First-principles data

Within PET-OMat-S (machine-learned potential), tetragonal Mg4PdIn (space group I422) (remark: without LO-TO splitting) is found to have a highest-frequency Γ mode without LO–TO splitting of 256 cm^-1.
Within DFT-HSE06, orthorhombic YSc6InN8 (space group Cmmm) is found to have a calculated bandgap of 1.45 eV.